First-principles data

## AgCuHgSnSe4 (I-4), element: Li
the filling of voids (r2SCAN+rVV10) results
inserted Li per f.u.: 4

## orthorhombic SrBiVO<sub>5</sub> (Pbca), element: Li
the filling of voids (a learned potential's choice of filling) results
inserted Li per f.u.: 0.12

## alpha-tin tungstate, element: Li
the filling of voids (r2SCAN) results
inserted Li per f.u.: 0.5